An Al–N defect pair (Al_{Ga}–N_{i}) in wurtzite GaN [P63mc] (charge 0, C1 symmetry, local vibrational mode: the 4th highest of 6, in a phonon gap) was studied in r2SCAN (remark: its lab check passed, but had no case like this), where its harmonic vibrational wavenumber equals 403 cm⁻¹ and its harmonic vibrational wavenumber after ¹⁴N → ¹⁵N isotopic substitution of one N atom 1.37 Å from the defect's N equals 398 cm⁻¹.

Within HSE06, Ca on Hf's site next to Nb on Hf's site in monoclinic HfO2 [P21/c] (charge 0, spin 1/2, about C1 symmetry, nucleus: Hf with 7 O at 2.04 to 2.22 Å, 2.21 Å from the atom with the most spin) (remark: this charge is never the stable one) is found to have a Voronoi spin population of the atom of -0.011 electrons, a site-projected net spin of p character (PAW sphere) of -0.001 electrons and a d-orbital spin population in the atom's PAW sphere of -0.011 electrons.

Within HISS, near-interface W_Ga plus F in an a-HfO2/a-InGaZnO4 stack (1.4 Å into the amorphous InGaZnO4 from interface 1) (remark: one site in one model; the glass itself may hold the carrier; includes a wider rearrangement of the stack; not checked against measurements) is found to have a (+2/+1) charge transition level above the VBM of amorphous InGaZnO4 of 3.51 eV.

The band of the umbrella of CH3 bonded to C (one mode per cell) at the reacting site after the step O-H* + Si(nPr)Cl3 → O-Si(nPr)Cl2* + HCl on OH-terminated α-Al2O3(0001) with 15.3 bridging OH nm⁻² (1.4 nm² cell) was studied in rev-vdW-DF2 (remark: not checked against measurements; the product may have lower forms), where its infrared band strength per cell for out-of-plane polarisation equals 0.1 km/mol.

Within r2SCAN+rVV10, a freestanding (001)-oriented monoclinic ZrO2 (P21/c) thin film with a thickness of 6 cation layers (2×1 cell, bare, doped with 1 Ge for Zr per 54 Å² cell, dopants in the middle layers) (remark: not checked against measurements; the doped film is only metastable; the k-mesh can miss a band edge) is found to have an ionisation energy on the higher-vacuum-level side of 8.18 eV, an IE (lower-E_vac face) of 8.02 eV, an EA (higher-vacuum-level surface) of 3.99 eV, a lower-vacuum-level-side electron affinity of 3.84 eV and a theoretical E_gap (counting any surface states) of 4.18 eV.

the gas-phase ligand exchange Pt(CH3)2(cod) + SiH3N(CH3)2 → Pt(N(CH3)2)(CH3)(cod) + SiH3CH3 (cod: 1,5-cyclooctadiene) was studied in r2SCAN-D4//ωB97X-D3(BJ) (remark: not checked against measurements), where its enthalpy barrier at 298 K with respect to the free reactants on the singlet potential energy surface equals 148.6 kJ mol⁻¹.

An O atom (bonded to 3 Ga; 3.33 Å from the defect) at an O vacancy holding two H (charge 0; as two H on metals; the missing O was bonded to 3 Ga; nearest metals Ga at 2.1 Å, Ga at 2.3 Å, Ga at 2.9 Å, Zn at 3.0 Å and Ga at 3.2 Å) in amorphous In-Ga-Zn oxide (In:Ga:Zn = 1:4:1) was studied in HSE06 on r2SCAN geometries (remark: such values missed their lab check; a learned potential made the glass; includes a lasting rearrangement of the glass), where its oxygen-17 quadrupolar coupling C_Q equals 6.09 MHz.

The etch step (*Si)2SiF2 + Br2(g) → (*Si)SiBrF2 + *SiBr (Br2 breaking the Si-Si back bond; once the site has reacted with 1 F2) on F-terminated Si(111) (one F per surface Si atom) (1.15 nm² cell) was studied in rev-vdW-DF2//r2SCAN+rVV10 (remark: not checked against measurements; an adsorbed atom starts beneath the surface; other bonds change too), where its product energy minus the sum of the isolated reactant energies equals -1.03 eV and its ΔE_rxn (separated reactants → product, best site found) equals -1.13 eV.

N on Si's site near the interface of nitrided SiO2 on Si(001) (2.6 Å into the Si from interface 1) was studied in HSE06 (remark: one site in one model; shallow levels aren't counted; includes a wider rearrangement of the stack; its rebonding leaves an atom further out short of a bond), where its preferred charge state for a Fermi level at the Si valence-band edge equals 1 e and its thermodynamically stable charge state for EF at the Si CBM equals -1 e.

the reaction CH2CO* → CH2* + CO* on Si-terminated MnP-type RhSi(011) (axes b < a < c) precovered with 15.2 Si per nm² (1.58 nm² cell) was studied in harmonic transition-state theory on r2SCAN+rVV10//rev-vdW-DF2 (remark: the same calculation in rev-vdW-DF2 missed its lab check on clean surfaces' barriers; an adsorbed state may be short-lived; the surface itself rearranges), where its base-10 logarithm of the per-site reverse rate constant in s⁻¹ at 300 °C and unit coverages equals -0.4.

The reaction O-Ti(C5H5)(NMe2)2* + H2O → O-Ti(C5H5)(NMe2)(OH)* + HNMe2 (co-reactant's ligand exchange; following O-H* + TiCp(NMe2)3 → O-Ti(C5H5)(NMe2)2* + HNMe2; the grafted Ti is bonded to one O of the surface) on (101) surface of α-cristobalite SiO2 with 4.9 Q³ silanols per nm² (1.63 nm² cell) was studied in rev-vdW-DF2//r2SCAN+rVV10 (remark: not checked against measurements), where its adsorption energy E_ads of the reactant (negative = exothermic) equals -0.72 eV, its final-state energy with the by-product desorbed, referenced to the isolated reactants equals -0.52 eV, its energy of the adsorbed products relative to the separated reactants, prior to desorption equals -0.41 eV and its ΔE_des (gaseous product) equals -0.11 eV.

A Ca–H defect pair (Ca_{Zr}–H_{i}) in monoclinic ZrO2 (charge 0, spin 1/2, about C1 symmetry, nucleus: O with 2 Zr at 2.09 to 2.14 Å, 1 O at 2.30 Å and 1 Ca at 2.50 Å, with the most spin) was studied in r2SCAN on HSE06 geometries (remark: this charge is never the stable one), where its ¹⁷O quadrupole coupling constant equals -10.1 MHz and its Voronoi spin population of the atom equals 0.595 electrons.

A surface Ta atom (bonded to 10 Ta, and to 2 C and Mo of the adsorbate; level with the adsorbate-free surface's top heavy atom) beside the adsorbed product of the step Mo(CO)6 → Mo(CO)5* + CO* on clean Ta(110) surface (coverage 0.81 per nm²) was studied in r2SCAN on r2SCAN+rVV10 geometries (remark: the product may have lower forms), where its ground-state QTAIM charge of Ta equals 0.71 e and its Bader charge on core-ionised Ta, counting the hole's positive charge equals -0.05 e.

Within HSE06, an O–Si defect pair (OAs–SiGa) in zinc-blende GaAs [F-43m] (charge +1, spin 1/2, about C1 symmetry, nucleus: Ga with 3 As at 2.45 to 2.48 Å, with the most spin) (remark: this charge is never the stable one; the isotropic part lacks core polarization) is found to have a smallest-magnitude principal value of the ⁶⁹Ga hyperfine tensor of 1648 MHz, an intermediate-magnitude principal value of the ⁶⁹Ga hyperfine tensor of 1651 MHz and a largest-magnitude principal value of the ⁶⁹Ga hyperfine tensor of 1877 MHz.

Within r2SCAN+rVV10//rev-vdW-DF2, the reaction ZrCp2Cl2* + AlH3* → ZrCp2Cl* + AlH3Cl* on Al-terminated D023-ZrAl3(110) (remark: the same calculation in rev-vdW-DF2 missed its lab check) is found to have a reaction barrier referenced to the separately adsorbed reactants of 0.60 eV.

A substitutional H impurity at the Se site (HSe) in ordered Mg0.25Zn0.75Se [P-43m] (an ordered alloy, with the pure elements as reservoirs) was studied in HSE06 (remark: not checked against measurements), where its defect formation energy E^f for a mid-gap Fermi level equals 2.71 eV, its lowest-formation-energy charge state at midgap equals 1 e, its defect formation energy at the valence band maximum (q = +1) equals 1.39 eV and its defect formation energy at the valence band maximum (q = -1) equals 5.86 eV.

Within ωB97M-V//ωB97X-D3(BJ), the gas-phase ligand exchange Al(CH3)2Cl + Si(CH3)3(N(CH3)2) → Al(N(CH3)2)(CH3)Cl + Si(CH3)4 (remark: not checked against measurements) is found to have an enthalpy barrier at 298 K with respect to the free reactants on the singlet potential energy surface of 51.6 kJ mol⁻¹.

Within r2SCAN, an H atom (neighbours In at 1.76 Å (which has 4 O); nearest O at 2.60 and 2.62 Å) at an O vacancy holding two H (charge 0; as two H on metals; the missing O was bonded to 2 In and 2 Zn; nearest metals In at 2.0 Å, Zn at 2.0 Å, Zn at 2.2 Å, In at 2.7 Å and Ga at 3.3 Å) in a-InGaZnO4 (cooling rate 3 K/ps) (remark: such values missed their lab check, which had only other elements; a learned potential made the glass) is found to have a ²H quadrupolar coupling constant (C_Q) of 0.051 MHz and an EFG asymmetry parameter η of 0.22.

Within binary-encounter-Bethe (BEB) theory on G0W0 levels//ωB97X-D3(BJ), gaseous Bi(OMe)2 (name: dimethoxobismuth) (remark: not checked against measurements) is found to have a total electron-impact ionization cross section Q_ion(8 eV) of 0.0401 Å², a total electron-impact ionization cross section Q_ion(10 eV) of 0.379 Å², a total electron-impact ionization cross section Q_ion(12 eV) of 1.24 Å², a total electron-impact ionization cross section Q_ion(15 eV) of 2.76 Å², a total electron-impact ionization cross section Q_ion(20 eV) of 5.92 Å² and a total electron-impact ionization cross section Q_ion(30 eV) of 10.4 Å².

Within binary-encounter-Bethe (BEB) theory on G0W0 levels//ωB97X-D3(BJ), gaseous P(iPr)Cl2 (name: dichloro(isopropyl)phosphine) (remark: not checked against measurements) is found to have a total electron-impact ionization cross section Q_ion(10 eV) of 0.0714 Å², a total electron-impact ionization cross section Q_ion(12 eV) of 0.519 Å², a total electron-impact ionization cross section Q_ion(15 eV) of 2.64 Å², a total electron-impact ionization cross section Q_ion(20 eV) of 7.20 Å², a total electron-impact ionization cross section Q_ion(30 eV) of 13.5 Å² and a total electron-impact ionization cross section Q_ion(50 eV) of 18.4 Å².

Within binary-encounter-Bethe (BEB) theory on G0W0 levels//ωB97X-D3(BJ), gaseous GeCl3(SMe) (name: trichloro(methanethiolato)germane) (remark: not checked against measurements) is found to have an energy of the electron-impact ionisation cross-section maximum of 67 eV.

gaseous Sn(allyl)Me3 (name: (allyl)trimethyltin) was studied in binary-encounter-Bethe (BEB) theory on G0W0 levels//ωB97X-D3(BJ) (remark: not checked against measurements), where its electron collisional ionisation rate coefficient in a Maxwellian plasma with kT_e = 2 eV equals 7e-16 m³/s, its electron collisional ionisation rate coefficient in a Maxwellian plasma with kT_e = 3 eV equals 5.3e-15 m³/s, its electron collisional ionisation rate coefficient in a Maxwellian plasma with kT_e = 5 eV equals 3.3e-14 m³/s and its electron collisional ionisation rate coefficient in a Maxwellian plasma with kT_e = 10 eV equals 1.7e-13 m³/s.

A Sc–vacancy defect pair (ScAl–VAl) in wurtzite AlN (net spin 3 μB at charge 0 and 2 μB at charge -1) was studied in HSE06 (remark: the spin is unsure), where its E(0/1-) - E_VBM equals 1.78 eV and its E_CBM - E(0/1-) equals 3.82 eV.

rock-salt AlN co-doped with 16.7 at.% Zn and 16.7 at.% Ge (cation basis) (stress-free, one quasi-random Al32Zn8Ge8N48 cell) was studied in PBEsol (remark: the same calculation in HSE06 missed its lab check), where its theoretical E_gap (counting any defect levels) equals 1.59 eV.

Within G0W0@ωB97X-D3(BJ)//ωB97X-D3(BJ), gaseous Sn(OH)(acac) (name: (acetylacetonato)(hydroxo)tin) (remark: not checked against measurements) is found to have an IE of occupied level 14, numbered from the top with degenerate levels merged of 15.7 eV, an IE of occupied level 15, numbered from the top with degenerate levels merged of 15.8 eV, an IE of occupied level 16, numbered from the top with degenerate levels merged of 16.6 eV, an IE of occupied level 17, numbered from the top with degenerate levels merged of 16.9 eV, an IE of occupied level 18, numbered from the top with degenerate levels merged of 18.7 eV and an IE of occupied level 19, numbered from the top with degenerate levels merged of 19.7 eV.

An O atom (of a hydroxyl; neighbours Zn at 1.99 Å (which has 4 O), Zn at 2.15 Å (4 O), Zn at 2.18 Å (5 O); H at 0.997 Å; 1.0 Å from the defect) at interstitial H (charge +1; as a hydroxyl; nearest metals Zn at 2.2 Å, Zn at 2.4 Å, Zn at 2.6 Å, Zn at 2.7 Å and In at 2.8 Å) in non-crystalline In-Zn oxide of metal composition In:Zn = 1:5 was studied in LAK on r2SCAN geometries (remark: such values missed their lab check; a learned potential made the glass), where its oxygen-17 quadrupolar coupling C_Q equals -4.11 MHz and its EFG asymmetry parameter η equals 0.28.

Within PBEsol on r2SCAN geometries, Ca impurity in Nb [Im-3m] (remark: the same calculation in r2SCAN missed its lab check on differences between solutes) is found to have an equilibrium activation enthalpy of vacancy-assisted diffusion, with its most stable site as the zero of energy of 2.81 eV.

Within PBE0-D3(BJ) on r2SCAN+rVV10 geometries, the reaction Si-O + CH3OH → Si-OCH3 + H-O of one molecule with one Si-O bond in carbon-doped oxide (SiCOH) with one CH3 per Si (amorphous Si22C22O33H66 model) (at one 1.64 Å bond picked for a low transition state, with the attacked Si bonded to 3 O and 1 C, and the leaving O to 2 Si at an angle of 127° to the bond) (remark: the same calculation in r2SCAN+rVV10 missed its lab check on reaction energies; the glass is a bond-switching model) is found to have a reaction energy ΔE referenced to the isolated molecule and the bare glass, negative if favorable of -0.20 eV.

Within RPBE//rev-vdW-DF2, Mo(PF3) adsorbed on Mo/N-terminated β-Mo2N(001) (remark: the same calculation in rev-vdW-DF2 missed its lab check) is found to have a ΔE_form (ref. Mo(s), HF(g), PH3(g), H2(g)) of 0.07 eV.

a missing oxygen atom near the interface of o-HfO2(100) on a-SiO2 (0.3 Å into the orthorhombic HfO2 from interface 1) was studied in HSE06 (remark: one site in one model; includes a wider rearrangement of the stack; this method missed its lab check), where its thermodynamic transition level (+2/0) with respect to the valence band maximum of orthorhombic HfO2 equals 3.82 eV.

One impact of a neutral 25 eV Xe atom on clean Mo(110) surface (incident along the normal, aimed at a point 0.1 Å from the highest Mo atom, on a line that passes 0.10 Å from Mo at the top and 1.47 Å from Mo 2.1 Å below the top, slab at 0 K, depths below the host's highest atom, negative above it) was studied in r2SCAN molecular dynamics (remark: the total energy wasn't well conserved; one trajectory, not a mean), where its slab kinetic energy at 84.9 fs equals 14.15 eV, its slab kinetic energy at 128.6 fs equals 7.73 eV, its slab kinetic energy at 211.8 fs equals 6.58 eV, its slab kinetic energy at 294.2 fs equals 12.60 eV, its slab kinetic energy at 358.3 fs equals 4.32 eV and its slab kinetic energy at 407.1 fs equals 5.05 eV.

thermal ALD of Ni on Ni(111) from NiCp(NO), then H2O (doses: 10 Pa for 2 s then 100 Pa for 10 s, with 5 s purges) was studied in a mean-field microkinetic model on optB88-vdW//rev-vdW-DF2 (worse than guessing on published processes) (remark: this model missed its lab check; the model has no sink for the precursor's carbon, so any that stays limits growth), where its minimum temperature of the ALD window, scanned from 50 to 400 °C equals 300 °C.